| crystal | case | functional | remark | result |
|---|---|---|---|---|
| silicon (Si) | complex formed by an In substitutional and a S substitutional, in its lowest form at each charge | HSE06 | - | transition level above valence band (+1/0) 0.94 eV; pressure coefficient of the transition level's height above the valence band (+1/0) -4 meV/GPa; pressure coefficient of the transition level's depth below the conduction band (+1/0) -13 meV/GPa |
| BCl3/β-Si3N4(10-10) adsorption system with site densities of 4.5 per nm² for NH2 and 4.5 per nm² for NH | coverage 0.76 per nm², intact | ωB97M-V//r2SCAN+rVV10 | not checked against measurements | adsorption energy (negative if bound) -1.84 eV |